{"formula": "rock-salt CaO", "sg": "Fm-3m", "experimental value": "formation enthalpy -635.09 kJ/mol (lime, 298 K, calorimetry)", "xc": "GGA-PBEsol", "ΔEf [eV atom⁻¹]": -3.07}
{"formula": "W₃Mo₆Mn₂Cr", "sg": "Imm2, No. 44", "xc": "MACE-MPA-0 (machine-learned potential)", "ΔEf [eV atom⁻¹]": 0.07}
{"formula": "D022 TaNi3", "sg": "I4/mmm", "xc": "r²SCAN", "ΔEf [eV atom⁻¹]": -0.34}
{"formula": "Y₃Sc₂GaN₆", "sg": "P3m1, No. 156", "xc": "GGA-PBEsol", "ΔEf [eV atom⁻¹]": -1.56}
{"formula": "PdAuCuIn", "sg": "Pmmm, No. 47", "xc": "r²SCAN", "ΔEf [eV atom⁻¹]": -0.28}
{"formula": "In₃TeSeS", "sg": "P3m1, No. 156", "xc": "r²SCAN", "ΔEf [eV atom⁻¹]": -0.48}
{"formula": "K₃TlF₄", "sg": "Pm3̄m, No. 221", "xc": "r²SCAN+D3(BJ)-ATM", "ΔEf [eV atom⁻¹]": -2.68}
{"formula": "CrAu₃", "sg": "Pm3̄m, No. 221", "xc": "WC", "remark": "doubtful: it includes the strain energy of another functional's geometry", "ΔEf [eV atom⁻¹]": 0.05}
{"formula": "ZnPb3S3Se", "sg": "R3m", "xc": "r²SCAN", "ΔEf [eV atom⁻¹]": -0.61}
{"formula": "Cs₂KInCl₆", "sg": "R3̄, No. 148", "xc": "vdW-DF3-opt1", "ΔEf [eV atom⁻¹]": -1.91}
{"formula": "SrZnO2", "sg": "R-3m", "xc": "GGA-PBEsol", "ΔEf [eV atom⁻¹]": -1.96}
{"formula": "Hf₃TaN₃", "sg": "R3m, No. 160", "xc": "OFR2", "remark": "doubtful: it includes the strain energy of another functional's geometry", "ΔEf [eV atom⁻¹]": -1.47}
{"formula": "Ti₃Nb₂Zn", "sg": "Cmmm, No. 65", "xc": "rSCAN", "remark": "doubtful: it includes the strain energy of another functional's geometry", "ΔEf [eV atom⁻¹]": -0.03}
{"formula": "SnGe₆Si", "sg": "R3m, No. 160", "xc": "HSE", "ΔEf [eV atom⁻¹]": 0.05}
{"formula": "Ag3Te2", "sg": "P4mm", "xc": "MS1", "ΔEf [eV atom⁻¹]": -0.05}
{"formula": "FeAsS4", "sg": "C2/m", "xc": "rVV10", "remark": "not the ground state", "ΔEf [eV atom⁻¹]": -0.31}